crystal	space group	case	theory	remark	net spin moment of the cell [μB]	largest spin moment on one atom [μB]
CdHgSTe	R3m	copper substitutional on cadmium, 1 in 7	PBEsol+D3(BJ)+U	doubtful	0.008	0.001
HfSeS	P-3m1	iodine substitutional on selenium (site 1 of 2), 1 in 16	r2SCAN+D3(BJ)	doubtful	0.307	0.032